pristine NiAl(110), surface Al atom (bonded to 6 Ni and 4 Al, and to O of the adsorbate; level with the adsorbate-free surface's top heavy atom; one of 2 alike) beside intact adsorbed OH, coverage 1.08 per nm² / r²SCAN on r²SCAN+rVV10 geometries / Bader atomic charge q(Al) in the electronic ground state: 1.75 e / Bader charge on Al in the core-hole state, including the charge of the hole: 0.40 e
amorphous In-Zn oxide (In:Zn = 2:1), O atom (bonded to 2 In and 1 Zn; 2.90 Å from the defect) at interstitial H (charge -1; as H on metal; nearest metals Zn at 1.6 Å, In at 2.1 Å, In at 3.1 Å, In at 3.6 Å and Zn at 3.6 Å) / DFT (r2SCAN) (remark: such values missed their lab check; a learned potential made the glass; usually not the lowest form at this charge) / ¹⁷O C_Q: 5.40 MHz / η_Q: 0.44
gaseous Nb(NtBu)F2⁻, singlet, anion of: (tert-butylimido)difluoroniobium / r²SCAN-D4//ωB97X-D3(BJ) / singlet–triplet splitting ΔE_ST (triplet minus singlet, no ZPE): 0.15 eV
thermal ALD of Rh on Rh(211) using Rh(acac)(CO)2 and N2H4, doses: 10 Pa for 2 s then 100 Pa for 10 s, with 5 s purges, acac: acetylacetonate / a mean-field microkinetic model on optB88-vdW//rev-vdW-DF2 (worse than guessing on published processes) (remark: this model missed its lab check; every site acts as a step edge in the model; the precursor already loosens a ligand as it lands; the model has no sink for the precursor's carbon, so any that stays limits growth; self-limited growth, with solid C favoured) / net Rh GPC at 200 °C: 2.6 atoms/nm² / net Rh GPC at 300 °C: 3.1 atoms/nm²
unsupported 5-cation-layer HfO2 (211) slab cleaved from the antipolar Pbca phase, indexed on a 10.0 × 5.2 × 5.0 Å cell, at -1.5% biaxial strain, bare / r²SCAN+rVV10 (remark: not checked against measurements) / average net cation charge from Bader analysis in cation layer 1 from the surface, mean of both surfaces: 2.63 e / average net cation charge from Bader analysis in cation layer 2 from the surface, mean of both surfaces: 2.66 e / average net cation charge from Bader analysis in cation layer 3 from the surface, mean of both surfaces: 2.66 e
amorphous In-Ga-Zn oxide (In:Ga:Zn = 2:1:2), O atom (bonded to 2 Ga and 2 Zn; 2.83 Å from the defect) at an O vacancy holding two H (charge +2; as one H on metal and a hydroxyl; the missing O was bonded to 3 In and 1 Ga; nearest metals Ga at 1.8 Å, In at 2.3 Å, In at 2.5 Å, In at 2.5 Å and Ga at 3.6 Å) / LAK on r²SCAN geometries (remark: such values missed their lab check; a learned potential made the glass; the sign means little, as η is near 1) / ¹⁷O C_Q: 2.47 MHz
amorphous SiO2 with free OH (rearranged, 2.8 HF adsorbed per nm²), reaction HF(g) → HF(surface, split or whole), 1.45 nm² cell / RPBE//r²SCAN+rVV10 (remark: not checked against measurements; a rebuilt layer, which a real surface needn't reach; its edge-sharing tetrahedra may be unusually reactive; one patch of a glass that a learned potential made) / average ΔE of reaction over the coverage range from zero to the present coverage: -1.39 eV / mean differential reaction energy over the coverage step from 1.4 per nm² to this coverage: -0.96 eV
Si–O scission by aqueous F⁻ in borosilicate glass modeled as the Si(OH)3–OB(OH)2 cluster, 3 further explicit waters, etchant at 1 mol/L, associative path / PBE0-D3(BJ)/SMD//B3LYP-D4 (remark: this method missed its lab check; the change with temperature is unreliable) / per-bond log10 TST rate (rate in s⁻¹) for 1 M etchant at T = 80 °C: 4.0
Co(0001) with adsorbed HCHO / detailed balance with unit sticking on optB88-vdW//rev-vdW-DF2 (remark: the same calculation in rev-vdW-DF2 missed its lab check on binding energies) / log10 of the thermal desorption rate constant k_des in s⁻¹ at 200 °C: 6.6 / log10 of the thermal desorption rate constant k_des in s⁻¹ at 300 °C: 8.4 / log10 of the thermal desorption rate constant k_des in s⁻¹ at 400 °C: 9.6
bare W(110), reaction Hf(NMe2)4 → C8H23HfN4* + H* (by C-H scission; Hf(NMe2)4 = tetrakis(dimethylamido)hafnium) at a full inhibitor layer of trichloro(propyl)silane (bound by Si(nPr)Cl3 → SiC3H7* + 3 Cl*; 1.3 per nm²), less one molecule per cell,, 1.48 nm² cell / r²SCAN+rVV10 (remark: not checked against measurements; the inhibitors move aside, over an unknown barrier) / TS energy relative to separated reactants: -3.45 eV / barrier height measured from the adsorbed state: 0.40 eV / increase in TS energy caused by the inhibitor, relative to the uninhibited surface, each at its best site: 0.16 eV / energy change of reaction from isolated reactants to adsorbed products: -4.51 eV
reaction RuCl2(CO)3* + AlCl3* → RuCl(CO)3* + AlCl4* on the Al-terminated RuAl(100) surface / harmonic transition-state theory on RPBE//rev-vdW-DF2 (remark: only an estimate, as no saddle converged) / log10 of the forward rate constant in site⁻¹ s⁻¹ at 200 °C and unit coverages: 6.7 / log10 of the forward rate constant in site⁻¹ s⁻¹ at 300 °C and unit coverages: 7.7 / log10 of the forward rate constant in site⁻¹ s⁻¹ at 400 °C and unit coverages: 8.3 / log10 of the site-normalized backward rate constant in s⁻¹ at unit coverages, 300 °C: 5.8
C2H6* → C2H5* + H* on Al/Ir-terminated IrAl(110) / r²SCAN+rVV10//rev-vdW-DF2 (remark: the same calculation in rev-vdW-DF2 missed its lab check) / transition-state energy relative to the adsorbed reactant: 0.49 eV / transition-state energy referenced to the vapor-phase reactant: 0.23 eV
F-doped anatase TiO2 with 4 F substituting for O and 1 titanium vacancy per 16 formula units, lowest arrangement found, stress-free, space group C2, the ideal anatase cell's axes a ≤ b, single domain at 0 K and fixed strain / DFT-LDA (remark: the same calculation in r2SCAN+rVV10 missed its lab check) / directionally averaged static relative permittivity ε_r: 41.5 / a-axis static dielectric constant: 50.4 / static dielectric constant along b: 50.4 / static ε_r along c: 23.7
P(SiH3)⁻ + SiH3 channel of dissociative attachment to P(SiH3)2 in the gas phase / PBE0-D3(BJ)//ωB97X-D3(BJ) (remark: not checked against measurements) / 0 K thermochemical threshold energy: 1.29 eV
hydroxylated α-Al2O3(0001), with 15.3 bridging OH per nm², band of the bend of OH bonded to two Al (the lower in wavenumber of 2 such; one mode per cell) at the reacting site before the step O-H* + SiH3(NSi2H6) → O-SiH3* + disilazane, 1.4 nm² cell / r²SCAN+rVV10 (remark: not checked against measurements; less sure, as it couples to atoms that were held) / infrared intensity per cell for polarization perpendicular to the surface: 3.7 km/mol
substrate-free Hf0.5Zr0.5O2 film with a thickness of 8 cation layers, cut parallel to the (010) plane of the polar Pca21 crystal, polar axis c, Hf and Zr in alternate planes, bare / one-shot HSE06 on r²SCAN+rVV10 orbitals and geometries (remark: not checked against measurements; the k-mesh can miss a band edge) / bulk-referenced electron affinity (average of the two surfaces): 2.64 eV
amorphous In-Ga-Zn oxide (In:Ga:Zn = 1:1:2), In atom (with a share of the trapped electrons; neighbours O at 2.08, 2.31, 2.38 and 2.38 Å; nearest metal Zn at 2.53 Å; 2.63 Å from the defect) at an O vacancy (charge 0; the missing O was bonded to 2 In and 2 Zn; nearest metals Zn at 1.7 Å, In at 2.2 Å, In at 2.6 Å, Zn at 3.0 Å and Ga at 3.1 Å) / DFT (r2SCAN) (remark: such values missed their lab check, which had only other elements; a learned potential made the glass) / ¹¹⁵In nuclear quadrupole coupling constant (C_Q): -429 MHz / η_Q: 0.26
tetragonal P42/nmc phase of Hf0.5Zr0.5O2 with Gd (3.12% of cation sites) and Ga (3.12% of cation sites), charge-balanced by vacancies on 1.56% of the O sublattice, stress-free, one quasi-random Hf15Zr15GdGaO63 cell / r²SCAN+rVV10 (remark: the tetragonal cell is distorted, and is tetragonal only on average) / calculated density: 8.194 g cm⁻³ / effective polar phonon frequency ω_eff: 199 cm-1
isolated neutral C–Hf diatomic system, lowest electronic state found, spin-unrestricted / scalar-relativistic r²SCAN (remark: spin-contaminated, so the true ground state's may differ) / N↑ − N↓ at 0.25 Å separation: 0.00 / N↑ − N↓ at 0.3 Å separation: 0.00 / N↑ − N↓ at 0.35 Å separation: 0.00 / N↑ − N↓ at 0.6 Å separation: 0.00 / N↑ − N↓ at 1.2 Å separation: 0.00
interstitial H atom near the interface of a SiO2 layer on Si(110), 1.5 Å into the Si from interface 1, bonded to 2 Si at charge +1, bonded to 1 Si at charge -1 / hybrid DFT (HSE06) (remark: one site in one model; its depth differs with its charge; this method missed its lab check; includes rebonding) / mass-weighted atomic displacement on charge capture or emission, ΔQ (+1/-1): 5.0 amu^½ Å
H3PO4-induced splitting of Si(NH2)3-NHBH2 (SiBN model cluster) at its Si–N bond under aqueous conditions, 3 further explicit waters, etchant at 1 mol/L, associative path / PBE0-D3(BJ)/SMD//B3LYP-D4 (remark: this method missed its lab check; probably overstates the barrier, as another protonated group would leave first; ωB97M-V's Si-N barriers are far below those from measured etch rates) / free energy of activation ΔG_act (25 °C, max. rise from reactants or any prior minimum): 98.8 kJ mol⁻¹ / per-bond log10 TST rate (rate in s⁻¹) for 1 M etchant at T = 25 °C: -4.5
adsorbate-free Si(100) with buckled Si-Si dimers in a p(2×2) arrangement, O atom (bonded to C and Si; one of 3 alike) of intact adsorbed Si(OEt)4, coverage 0.85 per nm² / PBEsol ΔSCF on r²SCAN+rVV10 geometries (remark: not checked against measurements; at best metastable, as a reacted form is lower) / O 1s binding energy shift vs. O bound to C and Si in gaseous Si(OEt)4: 0.44 eV
clean ruthenium (0001) surface, reaction Ru(PhEt)(Et-chd) → Ru(PhEt)* + Et-chd* (Ru(PhEt)(Et-chd) = (1-ethyl-1,4-cyclohexadiene)(ethylbenzene)ruthenium) at a full inhibitor layer of (dimethylamino)trimethylsilane (bound by SiMe3(NMe2) → SiC5H14N* + ½ H2; 1.9 per nm²), 1.57 nm² cell / rev-vdW-DF2//r²SCAN+rVV10 (remark: not checked against measurements; a spectator ligand has slipped on or left its metal; the inhibitors move aside, over an unknown barrier) / energy change of reaction from isolated reactants to adsorbed products: -0.33 eV
gaseous MoO(acac)2, name: bis(acetylacetonato)oxomolybdenum / binary-encounter-Bethe (BEB) theory on Hartree-Fock orbitals with an ωB97M-V threshold (remark: not checked against measurements; its ionization threshold is unsure; Hartree-Fock's electronic state may differ from DFT's) / total electron ionization cross section at 50 eV: 30.3 Å² / total electron ionization cross section at 70 eV: 33.1 Å² / total electron ionization cross section at 100 eV: 33.2 Å² / total electron ionization cross section at 200 eV: 27.4 Å² / total electron ionization cross section at 500 eV: 16.6 Å² / total electron ionization cross section at 1000 eV: 10.2 Å²
gas-phase dissociation GaF3(NHMe2)⁺ (in loosely held pieces) → GaF3 + HNMe2⁺ / ωB97M-V//ωB97X-D3(BJ) (remark: not checked against measurements) / dissociation energy at 0 K: 0.45 eV
a-InGaO (In:Ga = 3:1), H on metal at an O vacancy holding two H (charge +2) / HSE06 on r²SCAN geometries (remark: such values missed their lab check, which had only other elements; a learned potential made the glass; some sites include a lasting rearrangement of the glass) / average absolute value of C_Q(²H) across 4 sites: 0.075 MHz / smallest ²H NMR quadrupolar coupling magnitude C_Q in a set of 4 sites: 0.043 MHz / largest absolute ²H quadrupole coupling constant C_Q among 4 sites: 0.101 MHz / variability (1 SD) in the magnitude of the ²H QCC (C_Q) across 4 sites: 0.025 MHz
Ta in place of one Al atom 4.3 Å below the Al/Rh-terminated RhAl(110) surface / rev-vdW-DF2 / vertical position of Ta above the clean surface's outermost atoms: -4.26 Å / Ta offset from the lattice site: 0.05 Å / Ta–Rh nearest-neighbour distance: 2.57 Å / Ta–Al nearest-neighbour distance: 3.02 Å / net Bader charge of Ta: 1.37 e / max. host atom displacement: 0.12 Å
Cu(111)-supported Cu4 cluster, lowest form found, unreacted with the surface / r²SCAN+rVV10 (remark: this method missed its lab check) / binding energy per atom relative to isolated adatoms (positive = bound): 0.31 eV / detachment energy of one atom to an isolated adatom: 0.55 eV / E/atom above the bulk metal: 0.64 eV / cohesive energy per atom of the adsorbed cluster, including its bonding to the surface, vs. free atoms (positive = bound): 3.50 eV / splitting energy into 2-atom + 2-atom adsorbed clusters: 0.78 eV
reduced-density amorphous InGaZnO4 (ρ = 5.24 g cm⁻³), Ga atom (bonded to 4 O; 3.98 Å from the defect) at an O vacancy holding one H (charge -1; as H on metal; the missing O was bonded to 2 In and 2 Zn; nearest metals In at 1.7 Å, Zn at 1.8 Å, In at 2.1 Å, Zn at 2.3 Å and Ga at 3.4 Å) / HSE06 on r²SCAN geometries (remark: such values missed their lab check; a learned potential made the glass; it may ionize in a larger cell; metals trap two of the electrons, and in HSE06 such forms are almost never as stable as charge +1) / gallium-71 quadrupolar coupling C_Q: 5.8 MHz
HCl on the wurtzite ZnO (10-10) surface, bare, coverage 0.75 per nm², reacted: split into Cl (on Zn) and H (on O), 1 Cl-H bond opened / r²SCAN+rVV10 / net Bader charge on the adsorbate's original atoms: -0.04 e / change in vacuum level on adsorption: 0.11 eV
monoclinic ZrO2 in P2_1/c, H on the O site, threefold O site, charge +1 / hybrid DFT (HSE06) / nearest-neighbor H–Zr distance: 2.11 Å / spring constant for stretching between hydrogen and the closest zirconium atom: 1.6 eV/Å² / 2nd to 3rd shortest H–Zr interatomic distance: 2.19 Å / k_stretch(H–Zr) for the 2nd–3rd closest Zr atoms to H: 0.3 eV/Å² / nearest-neighbor H–O distance: 2.43 Å / spring constant for stretching between hydrogen and the closest oxygen atom: 2.0 eV/Å²
HfCp2Me2 adsorbed on bare Mo(110), coverage 0.89 per nm², intact / rev-vdW-DF2 (remark: partly dissociated, with a bond stretched by over 18%; at best metastable, as a reacted form is lower in r2SCAN+rVV10) / closest bonding distance of adsorbate Hf to surface Mo: 2.76 Å